[SevenNet-0+D3(BJ) (machine-learned potential)] silica (SiO2) (No. 141), -2.4% strain along [100], no Poisson relaxation: energy relative to the unstrained cell = 7.466 meV/atom, uniaxial stress, positive in tension = -12.02 GPa
[PET-MAD-S 1.6 (machine-learned potential)] lead zirconate (PbZrO3) (No. 99), (001) plane strained biaxially by -2%: energy relative to the unstrained cell = 8.287 meV/atom, mean in-plane stress, positive in tension = -4.417 GPa
[CHGNet 0.3.0 (machine-learned potential)] Co3Pt2Ni3 (No. 115), (001) plane strained biaxially by -1%: energy relative to the unstrained cell = 1.089 meV/atom, mean in-plane stress, positive in tension = -1.315 GPa
[PBEsol] Pb3CdSn2S6 (No. 65), (100) plane strained biaxially by -1.5%: energy relative to the unstrained cell = 5.929 meV/atom, mean in-plane stress, positive in tension = -2.629 GPa
[MACE-MPA-0 (machine-learned potential)] ZnCd3Te4 (No. 215), under uniaxial strain of -3.6% in the [110] direction: energy relative to the unstrained cell = 5.594 meV/atom, uniaxial stress, positive in tension = -1.444 GPa
[vdW-DF-C09] cadmium antimonide (CdSb) (No. 61), (001) biaxial strain, ε_∥ = +1.5%, ε_⊥ = 0: energy relative to the unstrained cell = 4.207 meV/atom, mean in-plane stress, positive in tension = 1.529 GPa
[r2SCAN] K2CaC2O6 (No. 166), (0001) plane strained biaxially by +3%: energy relative to the unstrained cell = 9.258 meV/atom, mean in-plane stress, positive in tension = 3.618 GPa
[PET-OMAD-S (machine-learned potential)] La2ReO5 (I4/m), -1.5% uniaxial strain along [110], other dimensions held: energy relative to the unstrained cell = 2.717 meV/atom, uniaxial stress, positive in tension = -3.769 GPa
[PBE] titanium diselenide (TiSe2), sheet, +2% in-plane biaxial strain: energy relative to the unstrained cell = 4.684 meV/atom, mean in-plane stress, positive in tension = 1.392 N/m
[rigid-ion Morse (force field)] olivine magnesium orthosilicate, under uniaxial strain of +0.75% in the [100] direction: energy relative to the unstrained cell = 0.259 meV/atom, uniaxial stress, positive in tension = 1.022 GPa
[PBE] InGaAlN3 (No. 9), under uniaxial strain of +0.8% in the [010] direction: energy relative to the unstrained cell = 0.578 meV/atom, uniaxial stress, positive in tension = 1.886 GPa
[PBEsol] W3MoO12 (No. 75), (001) plane strained biaxially by +1%: energy relative to the unstrained cell = 0.582 meV/atom, mean in-plane stress, positive in tension = 1.207 GPa
[PBEsol] BST50 (BaSrTi2O6) (No. 160), (0001) plane strained biaxially by -1%: energy relative to the unstrained cell = 2.998 meV/atom, mean in-plane stress, positive in tension = -3.690 GPa
[PET-OMat-S (machine-learned potential)] Tb2BiO2 (No. 139), (100) biaxial strain, ε_∥ = +3%, ε_⊥ = 0: energy relative to the unstrained cell = 16.29 meV/atom, mean in-plane stress, positive in tension = 3.991 GPa
[rigid-ion Morse (force field)] Ba2SrSn3O9 (No. 123), (001) plane strained biaxially by -1.5%: energy relative to the unstrained cell = 6.256 meV/atom, mean in-plane stress, positive in tension = -4.959 GPa
[PET-OMAD-S (machine-learned potential)] CoAuNi2Si4 (No. 6), (001) plane strained biaxially by -3%: energy relative to the unstrained cell = 19.83 meV/atom, mean in-plane stress, positive in tension = -8.573 GPa
[PET-OMat-S (machine-learned potential)] GeSiO4 (No. 113), (001) plane strained biaxially by -1.2%: energy relative to the unstrained cell = 3.064 meV/atom, mean in-plane stress, positive in tension = -4.805 GPa
[r2SCAN] KRbAl2Ge2O8 (No. 143), (0001) plane strained biaxially by +3%: energy relative to the unstrained cell = 8.814 meV/atom, mean in-plane stress, positive in tension = 3.133 GPa
[PBEsol] HgCdS2 (P63mc), +2.25% shear strain between [0001] and [11-20]: energy relative to the unstrained cell = 0.543 meV/atom, shear stress = 0.310 GPa
[GFN1-xTB (tight binding)] spinel MgGa2O4 (Fd-3m), +1.5% biaxial strain in the (001) plane: energy relative to the unstrained cell = 1.268 meV/atom, mean in-plane stress, positive in tension = 1.238 GPa
[PET-MAD-S 1.6 (machine-learned potential)] Ba-122 (Ba122), (001) plane strained biaxially by -1.5%: energy relative to the unstrained cell = 3.640 meV/atom, mean in-plane stress, positive in tension = -1.964 GPa
[PBEsol] Ge2Si3 (No. 12), (001) plane strained biaxially by +2.4% (remark: doubtful): energy relative to the unstrained cell = 11.76 meV/atom
[rev-vdW-DF2] Sn2GeSe6 (No. 162), (0001) plane strained biaxially by +1.2%: energy relative to the unstrained cell = 2.462 meV/atom, mean in-plane stress, positive in tension = 1.317 GPa
[EAM (force field)] Ti2Mo9Cu (No. 12), under +1.12% shear between [100] and [001]: energy relative to the unstrained cell = 0.635 meV/atom, shear stress = 1.154 GPa